Relaxed structures from a DFT study of HCO adsorbed on Ru(0001) precovered with 2.5 acac per nm²

They can include metastable forms and reference structures, such as a clean host or a free molecule. Learned potentials proposed many of the starting structures, and made any amorphous part.

A slab (C21H29O9Ru100), relaxed in rev-vdW-DF2 with the first 50 atoms held:
159
Lattice="13.5531 0 0 -6.7765 11.7373 0 0 0 25" pbc="T T F"
Ru 0 1.565 6
Ru 2.711 1.565 6
Ru 5.421 1.565 6
Ru 8.132 1.565 6
Ru 10.842 1.565 6
Ru -1.355 3.912 6
Ru 1.355 3.912 6
Ru 4.066 3.912 6
Ru 6.777 3.912 6
Ru 9.487 3.912 6
Ru -2.711 6.26 6
Ru 0 6.26 6
Ru 2.711 6.26 6
Ru 5.421 6.26 6
Ru 8.132 6.26 6
Ru -4.066 8.607 6
Ru -1.355 8.607 6
Ru 1.355 8.607 6
Ru 4.066 8.607 6
Ru 6.776 8.607 6
Ru -5.421 10.955 6
Ru -2.711 10.955 6
Ru 0 10.955 6
Ru 2.711 10.955 6
Ru 5.421 10.955 6
Ru 1.355 0.782 8.138
Ru 4.066 0.782 8.138
Ru 6.777 0.782 8.138
Ru 9.487 0.782 8.138
Ru 12.198 0.782 8.138
Ru 0 3.13 8.138
Ru 2.711 3.13 8.138
Ru 5.421 3.13 8.138
Ru 8.132 3.13 8.138
Ru 10.843 3.13 8.138
Ru -1.355 5.477 8.138
Ru 1.355 5.477 8.138
Ru 4.066 5.477 8.138
Ru 6.777 5.477 8.138
Ru 9.487 5.477 8.138
Ru -2.711 7.825 8.138
Ru 0 7.825 8.138
Ru 2.711 7.825 8.138
Ru 5.421 7.825 8.138
Ru 8.132 7.825 8.138
Ru -4.066 10.172 8.138
Ru -1.355 10.172 8.138
Ru 1.355 10.172 8.138
Ru 4.066 10.172 8.138
Ru 6.777 10.172 8.138
Ru 5.402 1.568 10.247
Ru 4.051 3.914 10.242
Ru -0.015 10.95 10.248
Ru 2.71 1.549 10.252
Ru 0.009 1.561 10.252
Ru 8.144 1.567 10.255
Ru 10.848 1.569 10.277
Ru -1.366 3.91 10.276
Ru 1.365 3.902 10.283
Ru 6.781 3.906 10.264
Ru 9.486 3.915 10.327
Ru -2.72 6.255 10.282
Ru 0.001 6.267 10.275
Ru 2.703 6.258 10.276
Ru 5.41 6.261 10.28
Ru 8.137 6.263 10.288
Ru -4.071 8.604 10.279
Ru -1.357 8.601 10.284
Ru 1.356 8.6 10.272
Ru 4.065 8.603 10.269
Ru 6.778 8.614 10.294
Ru -2.712 10.95 10.271
Ru -5.432 10.955 10.276
Ru 2.71 10.95 10.27
Ru 5.423 10.954 10.284
Ru 1.375 0.791 12.307
Ru 6.776 0.785 12.301
Ru 9.462 0.778 12.299
Ru 0.003 3.11 12.306
Ru 5.458 3.157 12.312
Ru -1.328 5.455 12.312
Ru 4.087 5.46 12.308
Ru 6.75 5.477 12.344
Ru 0.009 7.802 12.307
Ru 5.414 7.797 12.306
Ru 4.03 10.139 12.331
Ru -4.094 10.195 12.312
Ru -1.373 10.187 12.348
Ru 1.337 10.19 12.335
Ru 4.055 0.789 12.42
Ru 12.181 0.795 12.407
Ru 8.054 3.093 12.361
Ru 10.845 3.094 12.389
Ru 2.693 3.152 12.407
Ru 1.335 5.452 12.366
Ru 9.507 5.475 12.418
Ru -2.696 7.828 12.351
Ru 8.129 7.837 12.361
Ru 6.775 10.223 12.386
Ru 2.707 7.782 12.457
O 6.523 2.776 14.073
C 2.578 3.978 14.197
C 6.357 1.391 14.325
H 6.275 5.459 14.284
O 3.85 9.729 14.341
O -1.581 10.422 14.35
O 11.017 2.726 14.428
O 1.766 4.944 14.437
O 8.162 7.609 14.418
O -2.537 7.655 14.438
C 3.586 8.417 14.412
O 1.135 10.025 14.413
C 11.705 0.426 14.478
C 4.901 1.068 14.477
C 12.017 1.837 14.51
C 8.345 6.311 14.515
O 6.648 10.461 14.51
C 9.641 5.686 14.628
C 2.208 7.927 14.594
C -2.37 11.472 14.564
H 10.642 0.224 14.684
H 0.074 3.291 14.75
C -2.677 6.411 14.743
H 5.67 7.801 14.659
H -4.193 10.306 14.826
H 4.296 1.837 14.977
H 9.655 4.672 15.037
C 7.177 5.489 14.984
H -0.573 5.951 14.987
C 1.233 8.908 14.994
H 3.148 3.617 15.09
H 4.447 6.555 15.137
H 2.132 6.952 15.079
C 4.67 7.63 15.115
C 5.802 11.147 15.128
H 0.532 1.608 15.164
C -0.285 2.343 15.189
H 7.436 4.452 15.214
H 8.306 1.222 15.251
C -3.648 11.148 15.299
H 2.459 0.279 15.368
C 7.253 0.983 15.474
H -1.703 4.659 15.545
C -1.541 5.74 15.47
H 0.39 11.648 15.669
H 6.743 5.99 15.867
H -0.684 8.689 15.879
H -0.534 2.573 16.245
H 4.754 8.006 16.154
C 0.37 8.688 16.203
H -3.386 10.804 16.317
H 6.953 1.55 16.377
H -1.501 6.173 16.486
C 5.694 10.973 16.614
H 0.613 7.753 16.721
H 0.495 9.54 16.891
H 4.643 10.78 16.879
H 6.331 10.148 16.955
H 12.765 0.168 17.125

A slab (C21H29O9Ru100), relaxed in rev-vdW-DF2 with the first 50 atoms held:
159
Lattice="13.5531 0 0 -6.7765 11.7373 0 0 0 25" pbc="T T F"
Ru 0 1.565 6
Ru 2.711 1.565 6
Ru 5.421 1.565 6
Ru 8.132 1.565 6
Ru 10.842 1.565 6
Ru -1.355 3.912 6
Ru 1.355 3.912 6
Ru 4.066 3.912 6
Ru 6.777 3.912 6
Ru 9.487 3.912 6
Ru -2.711 6.26 6
Ru 0 6.26 6
Ru 2.711 6.26 6
Ru 5.421 6.26 6
Ru 8.132 6.26 6
Ru -4.066 8.607 6
Ru -1.355 8.607 6
Ru 1.355 8.607 6
Ru 4.066 8.607 6
Ru 6.776 8.607 6
Ru -5.421 10.955 6
Ru -2.711 10.955 6
Ru 0 10.955 6
Ru 2.711 10.955 6
Ru 5.421 10.955 6
Ru 1.355 0.782 8.138
Ru 4.066 0.782 8.138
Ru 6.777 0.782 8.138
Ru 9.487 0.782 8.138
Ru 12.198 0.782 8.138
Ru 0 3.13 8.138
Ru 2.711 3.13 8.138
Ru 5.421 3.13 8.138
Ru 8.132 3.13 8.138
Ru 10.843 3.13 8.138
Ru -1.355 5.477 8.138
Ru 1.355 5.477 8.138
Ru 4.066 5.477 8.138
Ru 6.777 5.477 8.138
Ru 9.487 5.477 8.138
Ru -2.711 7.825 8.138
Ru 0 7.825 8.138
Ru 2.711 7.825 8.138
Ru 5.421 7.825 8.138
Ru 8.132 7.825 8.138
Ru -4.066 10.172 8.138
Ru -1.355 10.172 8.138
Ru 1.355 10.172 8.138
Ru 4.066 10.172 8.138
Ru 6.777 10.172 8.138
Ru 5.402 1.568 10.247
Ru 4.051 3.914 10.242
Ru -0.015 10.949 10.248
Ru 2.71 1.549 10.252
Ru 0.009 1.561 10.252
Ru 8.144 1.567 10.255
Ru 10.848 1.569 10.277
Ru -1.366 3.91 10.275
Ru 1.365 3.902 10.284
Ru 6.781 3.906 10.264
Ru 9.486 3.915 10.327
Ru -2.72 6.255 10.282
Ru 0.001 6.267 10.274
Ru 2.703 6.258 10.276
Ru 5.41 6.261 10.28
Ru 8.137 6.263 10.287
Ru -4.071 8.604 10.279
Ru -1.357 8.601 10.284
Ru 1.355 8.6 10.272
Ru 4.065 8.603 10.269
Ru 6.778 8.614 10.294
Ru -2.712 10.95 10.271
Ru -5.432 10.955 10.276
Ru 2.71 10.95 10.27
Ru 5.423 10.954 10.284
Ru 1.374 0.791 12.307
Ru 6.776 0.786 12.301
Ru 9.463 0.778 12.299
Ru 0.003 3.11 12.305
Ru 5.459 3.157 12.312
Ru -1.329 5.454 12.311
Ru 4.087 5.46 12.308
Ru 6.749 5.477 12.343
Ru 0.009 7.801 12.307
Ru 5.414 7.797 12.306
Ru 4.03 10.138 12.331
Ru -4.094 10.195 12.312
Ru -1.373 10.187 12.348
Ru 1.336 10.19 12.335
Ru 4.055 0.789 12.42
Ru 12.18 0.795 12.407
Ru 8.054 3.093 12.361
Ru 10.845 3.094 12.389
Ru 2.692 3.152 12.407
Ru 1.334 5.452 12.367
Ru 9.507 5.475 12.418
Ru -2.696 7.829 12.351
Ru 8.13 7.837 12.361
Ru 6.775 10.223 12.386
Ru 2.707 7.781 12.458
O 6.524 2.777 14.073
C 2.575 3.976 14.198
C 6.357 1.392 14.326
H 6.282 5.465 14.284
O 3.851 9.725 14.341
O 11.017 2.725 14.428
O 1.764 4.943 14.437
O -2.52 7.646 14.437
O 8.173 7.609 14.417
C 3.585 8.413 14.413
O 1.137 10.028 14.413
O -1.583 10.422 14.35
C 11.7 0.424 14.477
C 4.902 1.069 14.476
C 12.015 1.834 14.511
C 8.355 6.309 14.511
O 6.645 10.461 14.51
C 9.65 5.683 14.629
C 2.205 7.927 14.592
C -2.37 11.473 14.564
H 10.636 0.224 14.682
H 5.667 7.799 14.673
H 0.071 3.285 14.762
C -2.668 6.407 14.756
H -4.194 10.31 14.83
H 4.297 1.839 14.976
H 9.661 4.67 15.038
C 7.185 5.489 14.98
H -0.568 5.953 15.033
C 1.235 8.912 14.996
H 3.142 3.613 15.091
H 4.443 6.55 15.139
H 2.126 6.952 15.078
C 4.665 7.626 15.121
C 5.794 11.141 15.126
H 0.528 1.6 15.167
C -0.289 2.335 15.195
H 7.441 4.451 15.207
H 8.306 1.228 15.253
C -3.648 11.152 15.301
H 2.46 0.285 15.369
C 7.253 0.985 15.475
C -1.543 5.741 15.503
H -1.702 4.66 15.578
H 0.393 11.65 15.67
H 6.756 5.989 15.866
H -0.68 8.684 15.884
H 4.739 7.999 16.163
C 0.375 8.695 16.208
H -0.539 2.558 16.253
H -3.385 10.811 16.32
H 6.95 1.552 16.378
H -1.519 6.175 16.519
C 5.679 10.963 16.611
H 0.626 7.766 16.733
H 0.493 9.553 16.888
H 6.291 10.117 16.948
H 4.623 10.804 16.878
H 12.783 0.145 17.125

A slab (C21H29O9Ru100), relaxed in rev-vdW-DF2 with the first 50 atoms held:
159
Lattice="13.5531 0 0 -6.7765 11.7373 0 0 0 25" pbc="T T F"
Ru 0 1.565 6
Ru 2.711 1.565 6
Ru 5.421 1.565 6
Ru 8.132 1.565 6
Ru 10.842 1.565 6
Ru -1.355 3.912 6
Ru 1.355 3.912 6
Ru 4.066 3.912 6
Ru 6.777 3.912 6
Ru 9.487 3.912 6
Ru -2.711 6.26 6
Ru 0 6.26 6
Ru 2.711 6.26 6
Ru 5.421 6.26 6
Ru 8.132 6.26 6
Ru -4.066 8.607 6
Ru -1.355 8.607 6
Ru 1.355 8.607 6
Ru 4.066 8.607 6
Ru 6.776 8.607 6
Ru -5.421 10.955 6
Ru -2.711 10.955 6
Ru 0 10.955 6
Ru 2.711 10.955 6
Ru 5.421 10.955 6
Ru 1.355 0.782 8.138
Ru 4.066 0.782 8.138
Ru 6.777 0.782 8.138
Ru 9.487 0.782 8.138
Ru 12.198 0.782 8.138
Ru 0 3.13 8.138
Ru 2.711 3.13 8.138
Ru 5.421 3.13 8.138
Ru 8.132 3.13 8.138
Ru 10.843 3.13 8.138
Ru -1.355 5.477 8.138
Ru 1.355 5.477 8.138
Ru 4.066 5.477 8.138
Ru 6.777 5.477 8.138
Ru 9.487 5.477 8.138
Ru -2.711 7.825 8.138
Ru 0 7.825 8.138
Ru 2.711 7.825 8.138
Ru 5.421 7.825 8.138
Ru 8.132 7.825 8.138
Ru -4.066 10.172 8.138
Ru -1.355 10.172 8.138
Ru 1.355 10.172 8.138
Ru 4.066 10.172 8.138
Ru 6.777 10.172 8.138
Ru -0.003 1.564 10.248
Ru 1.36 8.602 10.249
Ru 2.725 1.567 10.272
Ru 5.412 1.561 10.285
Ru 8.134 1.567 10.251
Ru 10.83 1.567 10.273
Ru -1.356 3.903 10.267
Ru 1.357 3.917 10.3
Ru 4.059 3.913 10.282
Ru 6.773 3.903 10.281
Ru 9.486 3.904 10.273
Ru -2.712 6.254 10.268
Ru 0.003 6.256 10.282
Ru 2.699 6.259 10.276
Ru 5.418 6.257 10.272
Ru 8.117 6.253 10.251
Ru -4.055 8.604 10.259
Ru -1.349 8.607 10.276
Ru 4.065 8.594 10.258
Ru 6.765 8.599 10.251
Ru -0.018 10.949 10.282
Ru -5.412 10.957 10.251
Ru -2.71 10.951 10.315
Ru 2.71 10.955 10.283
Ru 5.401 10.953 10.268
Ru 1.327 0.789 12.298
Ru -0.005 3.093 12.315
Ru 5.415 3.142 12.344
Ru 8.154 3.105 12.3
Ru -1.393 5.443 12.327
Ru 4.034 5.499 12.315
Ru 9.468 5.487 12.34
Ru -2.734 7.817 12.3
Ru 2.732 7.834 12.306
Ru 8.141 7.831 12.309
Ru 1.379 10.144 12.307
Ru 6.829 10.17 12.296
Ru 9.508 0.733 12.368
Ru 12.203 0.732 12.406
Ru 4.042 0.771 12.385
Ru 6.816 0.766 12.368
Ru 2.698 3.125 12.376
Ru 1.352 5.515 12.385
Ru 6.756 5.489 12.351
Ru -0.011 7.832 12.408
Ru 5.41 7.829 12.433
Ru -1.356 10.12 12.379
Ru 4.035 10.147 12.369
Ru -4.147 10.15 12.369
Ru 10.826 3.103 12.454
H -0.011 0.581 13.556
C 10.842 0.001 13.837
H 7.478 0.936 14.142
O -5.622 9.874 14.072
O -1.597 5.063 14.339
O 6.544 5.773 14.348
C 7.758 8.486 14.329
C 5.332 1.656 14.445
O 5.42 2.965 14.4
C -1.84 3.748 14.418
O 9.242 5.314 14.416
O -1.14 9.767 14.412
O 2.557 2.823 14.508
O 1.232 5.749 14.506
C -0.464 7.471 14.483
C 6.3 8.171 14.48
C -0.135 8.878 14.49
C 4.059 0.953 14.583
H 0.256 3.119 14.586
C 10.35 3.235 14.615
C 5.779 6.845 14.565
H -1.527 7.286 14.703
H 1.552 10.287 14.66
C 6.564 0.913 14.87
H 3.94 5.723 14.873
C 2.876 1.688 14.977
C 9.34 4.19 14.987
H 5.698 8.959 14.956
H -2.63 11.693 15.025
O 4.017 11.668 15.042
H 10.296 2.264 15.113
C -0.727 2.982 15.095
C 0.401 6.447 15.129
H -0.945 1.914 15.196
H -3.846 8.315 15.245
H 1.917 8.622 15.181
C 1.128 9.386 15.151
H -0.417 11.615 15.153
C 4.512 6.552 15.333
H 3.866 7.437 15.412
C 8.657 8.063 15.468
H 1.55 0.148 15.623
H 8.579 6.986 15.644
H 7.032 1.48 15.693
H 7.387 3.909 15.783
C 2.015 1.062 16.039
H -0.579 3.428 16.098
C 8.427 3.934 16.152
H 0.881 9.696 16.186
H 4.792 6.213 16.348
H 1.232 1.75 16.369
H 8.356 8.612 16.381
C 0.303 6.282 16.616
H 8.678 3.004 16.678
H 8.491 4.784 16.85
H 2.63 0.745 16.895
H -0.748 6.113 16.895
H 0.929 5.447 16.956
H 0.623 7.211 17.118

A slab (C21H29O9Ru100), relaxed in rev-vdW-DF2 with the first 50 atoms held:
159
Lattice="13.5531 0 0 -6.7765 11.7373 0 0 0 25" pbc="T T F"
Ru 0 1.565 6
Ru 2.711 1.565 6
Ru 5.421 1.565 6
Ru 8.132 1.565 6
Ru 10.842 1.565 6
Ru -1.355 3.912 6
Ru 1.355 3.912 6
Ru 4.066 3.912 6
Ru 6.777 3.912 6
Ru 9.487 3.912 6
Ru -2.711 6.26 6
Ru 0 6.26 6
Ru 2.711 6.26 6
Ru 5.421 6.26 6
Ru 8.132 6.26 6
Ru -4.066 8.607 6
Ru -1.355 8.607 6
Ru 1.355 8.607 6
Ru 4.066 8.607 6
Ru 6.776 8.607 6
Ru -5.421 10.955 6
Ru -2.711 10.955 6
Ru 0 10.955 6
Ru 2.711 10.955 6
Ru 5.421 10.955 6
Ru 1.355 0.782 8.138
Ru 4.066 0.782 8.138
Ru 6.777 0.782 8.138
Ru 9.487 0.782 8.138
Ru 12.198 0.782 8.138
Ru 0 3.13 8.138
Ru 2.711 3.13 8.138
Ru 5.421 3.13 8.138
Ru 8.132 3.13 8.138
Ru 10.843 3.13 8.138
Ru -1.355 5.477 8.138
Ru 1.355 5.477 8.138
Ru 4.066 5.477 8.138
Ru 6.777 5.477 8.138
Ru 9.487 5.477 8.138
Ru -2.711 7.825 8.138
Ru 0 7.825 8.138
Ru 2.711 7.825 8.138
Ru 5.421 7.825 8.138
Ru 8.132 7.825 8.138
Ru -4.066 10.172 8.138
Ru -1.355 10.172 8.138
Ru 1.355 10.172 8.138
Ru 4.066 10.172 8.138
Ru 6.777 10.172 8.138
Ru 2.707 1.554 10.249
Ru 4.067 3.903 10.238
Ru 0.007 1.565 10.251
Ru 5.404 1.559 10.27
Ru 8.132 1.567 10.271
Ru 10.843 1.567 10.277
Ru -1.371 3.91 10.282
Ru 1.366 3.906 10.278
Ru 6.777 3.901 10.267
Ru 9.49 3.916 10.292
Ru -2.721 6.255 10.285
Ru 0.003 6.269 10.287
Ru 2.7 6.26 10.273
Ru 5.414 6.264 10.275
Ru 8.129 6.261 10.278
Ru -4.076 8.601 10.286
Ru -1.355 8.605 10.275
Ru 1.351 8.608 10.269
Ru 4.065 8.599 10.265
Ru 6.776 8.612 10.297
Ru -5.439 10.959 10.279
Ru -2.714 10.951 10.277
Ru -0.011 10.962 10.267
Ru 2.713 10.951 10.269
Ru 5.421 10.952 10.279
Ru 1.342 0.806 12.3
Ru 6.778 0.815 12.349
Ru 9.467 0.792 12.296
Ru 0.008 3.095 12.292
Ru 8.106 3.117 12.306
Ru 5.415 3.158 12.303
Ru 6.739 5.432 12.324
Ru 1.366 5.457 12.35
Ru 4.102 5.456 12.303
Ru -2.696 7.829 12.33
Ru 0.02 7.839 12.313
Ru 5.416 7.782 12.307
Ru 4.037 10.124 12.328
Ru -4.106 10.187 12.345
Ru -1.355 10.174 12.328
Ru 1.342 10.203 12.328
Ru 4.038 0.82 12.408
Ru 12.18 0.8 12.422
Ru 10.837 3.086 12.383
Ru 2.693 3.156 12.424
Ru -1.33 5.468 12.374
Ru 9.452 5.451 12.406
Ru 8.109 7.804 12.368
Ru 6.753 10.222 12.383
Ru 2.698 7.79 12.464
H -0.551 5.505 14.095
C 2.471 3.913 14.223
H -4.347 9.652 14.176
O 3.854 9.661 14.333
O -1.553 10.363 14.344
O 11.061 2.72 14.415
O 1.733 4.94 14.442
O -2.567 7.665 14.391
C 3.5 8.367 14.415
O 1.199 10.201 14.431
C -2.62 11.137 14.391
C 11.621 0.381 14.459
O 6.67 1.096 14.467
C 12.018 1.776 14.499
C -2.636 6.358 14.477
O 8.13 7.527 14.451
O 6.58 10.437 14.516
C 4.291 0.842 14.605
H 6.332 5.451 14.634
C 9.664 5.644 14.595
C 8.369 6.255 14.637
C 2.063 7.995 14.554
H 10.547 0.239 14.666
H 5.515 7.669 14.833
C -3.895 10.473 14.844
H 0.118 3.143 14.886
C -1.396 5.629 14.89
C 5.581 1.341 15.049
H 9.737 4.63 14.996
C 1.204 9.071 14.995
H 3.434 1.298 15.113
H 2.927 3.47 15.145
H 1.909 7.035 15.055
C 5.678 11.072 15.112
H -4.688 11.177 15.111
H 0.487 1.434 15.239
H 4.223 6.46 15.18
C 4.482 7.528 15.208
C -0.302 2.2 15.267
H -1.607 4.631 15.285
C 7.256 5.44 15.253
H 7.55 4.397 15.417
H -0.836 6.254 15.604
H -3.646 9.812 15.695
H -0.662 8.651 15.893
H 5.161 3.168 16.07
H 6.984 5.914 16.215
C 0.361 8.906 16.226
C 5.628 2.191 16.29
H -0.595 2.382 16.321
H 4.477 7.873 16.261
H 6.668 2.357 16.594
C 5.51 10.854 16.588
H 0.292 9.868 16.752
H 4.442 10.776 16.833
H 0.74 8.119 16.891
H 6.045 9.95 16.907
H 5.056 1.733 17.11
H 5.909 11.725 17.136
